Computed values

| crystal | case | theory | remark | areal density of contacts from the film's Hf to the electrode's Mo [per nm²] | shortest length of contacts from the film's Hf to the electrode's Mo [Å] | mean length of contacts from the film's Hf to the electrode's Mo [Å] |
|---|---|---|---|---|---|---|
| ferroelectric Pca2_1 Hf0.5Zr0.5O2(001) film sandwiched between Mo(110) electrodes under short-circuit conditions | 8 cation planes thick, ordered alloy, bcc Mo strained to fit the film, abrupt single-domain model, polarization counted from cubic fluorite, with V in place of all the outermost cations and 1/2 O added for each outermost cation at its top interface, polarized toward the top interface, at the interface that the polarization points away from | r2SCAN+rVV10 | not checked against measurements | 12.6 | 2.95 | 3.43 |